Simulation summary

r2SCAN+rVV10 predicts that amorphous Hf65Nb35 oxide (remark: a learned potential made the glass) has a density ρ of 7.698 g/cm3, a Young's modulus of elasticity of 131 GPa, a mean cation coordination number of 6.31, a mean bond length of 2.068 Å and a formation energy of -3.40 eV atom⁻¹.

r2SCAN gives cobalt-nickel-boron amorphous alloy (75 at.% Co, 5 at.% Ni and 20 at.% B) (remark: a learned potential made the glass) a density ρ of 8.376 g/cm3, an average CN of 12.2, a mean bond length of 2.402 Å and a formation energy of 0.0332 eV atom⁻¹.